Computed values

With r2SCAN, we obtain for AgTl2GaF6 (space group P-3m1) (remark: doubtful) a hole mass (harmonic mean over directions) of 8.955 m_e.
With HSE06, we obtain for SrTiF6 (space group Fm-3m, no. 225) (lattice parameters set to SrGeF6 values) a theoretical smallest direct gap of 7.299 eV.
With r2SCAN, we obtain for Zn4SnS5 (space group I4/mmm) a theoretical band gap of 0.00 eV.
With AM05, we obtain for PbSiAs2 (space group I-42d, no. 122) an energy of formation of 0.04 eV per atom.